First-principles data

Q: What does r2SCAN+rVV10 give for trigonal SnReCl₆ in No. 163?
A: The maximum local moment m_max is 1.71 Bohr magnetons, the saturation magnetic polarisation J_s is 0.00 T and the energy change from FM to the most stable non-FM ordering is -49 meV per magnetic atom.

Task: estimate the r2SCAN meta-GGA result for tetragonal Fe₂PdPt in No. 123.
Answer: volumetric mass density 12.42 g/cc, E_compound − E_competing phases 12 meV per atom, E_coh 5.01 eV atom⁻¹ and D(E_F) 0.62 per eV per atom